DFT results

crystal	space group	system	functional	min. optical phonon freq. at Γ (imag. as negative) [1/cm]
rhombohedral Pt2Ge3S2Se3	R3m	at p = 0.5 GPa	PET-OMat-S (machine-learned potential)	-87.30
monoclinic BaHfP2O8	C2/m	-	DFT-PBEsol	27.91
K2Mg3PbP4	C222	-	PET-OMat-S (machine-learned potential)	38.23
Mg8Cu2AlZn	P422	-0.5% uniaxial strain along [001]	DFT-r2SCAN	102.2